With DFT (r2SCAN), we obtain for La3Si (Cmcm) an elastic constant (C44) of 15.5 GPa, an elastic constant (C55) of 28.9 GPa and an elastic constant (C66) of 17.8 GPa.
With DFT (r2SCAN), we obtain for triclinic C₄F₂O₂Tl (No. 2) an elastic constant (C24) of 3.6 GPa, an elastic constant (C25) of -2.0 GPa, an elastic constant (C26) of -3.7 GPa, an elastic constant (C34) of 3.8 GPa, an elastic constant (C35) of -12.0 GPa and an elastic constant (C36) of 0.2 GPa.